First-principles data

an O vacancy next to 2 substitutional N on 2 neighboring O sites, near the interface of amorphous Al₂O₃ on amorphous InGaZn₄O₇ (d_int = 0.1 Å (in a-Al₂O₃, from interface #1)) was studied in r2SCAN meta-GGA (remark: one site in one model; shallow levels aren't counted; involves a charge at which two N have bonded as N2 or its anion; the defect moves or rebonds away from this site; includes a wider rearrangement of the stack), where its stable charge with the Fermi level at the VBM of amorphous InGaZn4O7 equals 6 e.